DFT results

r²SCAN+SOC run on intermetallic Ta5Mo4Pt (P4/mmm) finished: near-Fermi-level density of states (DOS, window half-width ≈ 0.2 eV) = 0.647 states/eV per atom
DFT (r2SCAN) run on MgZrF6 (magnesium hexafluorozirconate) (Fm-3m), Bi-on-Zr substitution (Bi_Zr), 1 out of 4 finished: unit-cell edge length a = 7.921 angstrom, average distance from the dopant site to its 6 nearest neighbors = 2.128 angstrom, lattice volume change on a per-atom basis = -2.211 %